At the SCAN+rVV10 level, titanium selenide (TiSe5) (Cmcm) shows a calculated band gap of 0.00 eV.